Simulation summary

Task: estimate the r2SCAN+rVV10 result for Ce-alloyed polar Pca2₁ Hf<sub>0.5</sub>Zr<sub>0.5</sub>O<sub>2</sub> with Ce on 6.25% of cation sites ((111) film, -2% biaxial strain, one Hf<sub>15</sub>Zr<sub>15</sub>Ce<sub>2</sub>O<sub>64</sub> SQS).
Answer: mean Born dynamical charge of Ce 5.54 e, mean Born dynamical charge of Hf 5.28 e, mean Born dynamical charge of Zr 5.37 e and mean Born dynamical charge of O -2.67 e

Task: estimate the r2SCAN+rVV10 result for Ce-alloyed polar Pca2₁ HfO<sub>2</sub> with Ce on 18.8% of cation sites (unstressed, disorder represented by a single Hf<sub>26</sub>Ce<sub>6</sub>O<sub>64</sub> quasirandom cell).
Answer: mean Born dynamical charge of Ce 5.51 e, mean Born dynamical charge of Hf 5.30 e and mean Born dynamical charge of O -2.67 e

Q: What does r2SCAN+rVV10 give for ZrO<sub>2</sub>, tetragonal, S.G. P42/nmc, 6.25% of cation sites occupied by Ce (on a (111) polar-phase template at +3% epitaxial strain, in its own energetically favored orientation, one Zr<sub>30</sub>Ce<sub>2</sub>O<sub>64</sub> quasirandom configuration) (remark: the tetragonal cell is distorted, and is tetragonal only on average)?
A: The mean Born dynamical charge of Ce is 5.45 e, the mean Born dynamical charge of Zr is 5.39 e and the mean Born dynamical charge of O is -2.70 e.

Task: estimate the r2SCAN+rVV10 result for o-HfO<sub>2</sub>:Ce (Pca2₁, 12.5% of cations) with the dopants filling successive neighbouring cation planes stacked along [100] (Hf<sub>28</sub>Ce<sub>4</sub>O<sub>64</sub> cell at its equilibrium lattice parameters).
Answer: mean Born dynamical charge of Ce 5.48 e, mean Born dynamical charge of Hf 5.27 e and mean Born dynamical charge of O -2.65 e

Q: What does r2SCAN+rVV10 give for Hf<sub>0.5</sub>Zr<sub>0.5</sub>O<sub>2</sub>, tetragonal, S.G. P42/nmc, 25% of cation sites occupied by Ce (unstressed, disorder represented by a single Hf<sub>12</sub>Zr<sub>12</sub>Ce<sub>8</sub>O<sub>64</sub> quasirandom cell) (remark: the tetragonal cell is distorted, and is tetragonal only on average)?
A: The mean Born dynamical charge of Ce is 5.45 e, the mean Born dynamical charge of Hf is 5.42 e, the mean Born dynamical charge of Zr is 5.52 e and the mean Born dynamical charge of O is -2.73 e.

Q: What does r2SCAN+rVV10 give for the P21/c monoclinic phase of ZrO<sub>2</sub> with Ce dopants occupying 3.12% of cation sites (unstressed, disorder represented by a single Zr<sub>31</sub>CeO<sub>64</sub> quasirandom cell)?
A: The mean Born dynamical charge of Ce is 5.52 e, the mean Born dynamical charge of Zr is 5.32 e and the mean Born dynamical charge of O is -2.66 e.

Task: estimate the r2SCAN+rVV10 result for Ce-alloyed polar Pca2₁ HfO<sub>2</sub> with Ce on 6.25% of cation sites (unstressed, disorder represented by a single Hf<sub>30</sub>Ce<sub>2</sub>O<sub>64</sub> quasirandom cell).
Answer: mean Born dynamical charge of Ce 5.46 e, mean Born dynamical charge of Hf 5.24 e and mean Born dynamical charge of O -2.62 e